Simulation summary

With PBE, we obtain for SrTiO3 (R3m) (remark: doubtful) a Δn (ne − no) of -0.062. In experiments on SrTiO3 (phase not stated), the size of the birefringence is 0.0024 (single crystal, fully 18O-substituted, approximate low-temperature maximum, under 1.40 kV/cm along [110], rotating analyzer).